AuInSe2 [I-42m] / r2SCAN meta-GGA (remark: signs depend on the cell's orientation) / d14 (SHG): -24.3 pm/V
BiSeBr [Pnma] / r2SCAN and r2SCAN+rVV10 / highest LO frequency of the IR-active modes: 196 cm⁻¹